| crystal | system | functional | remark | result |
|---|---|---|---|---|
| gas-phase ion-pair formation e⁻ + HfCl3(Me-amd) → HfCl2(Me-amd)⁺ + Cl⁻ + e⁻ | Me-amd: N,N'-dimethylacetamidinato | r2SCAN-D4//ωB97X-D3(BJ) | not checked against measurements | thermochemical threshold energy at 0 K 7.06 eV |
| gas-phase dissociation ZnCl2(AsH3)⁺ (in loosely held pieces) → ZnCl2⁺ + AsH3 | - | ωB97M-V//ωB97X-D3(BJ) | not checked against measurements; DFT may falsely share the charge between the ion's pieces | dissociation energy at 0 K 2.59 eV |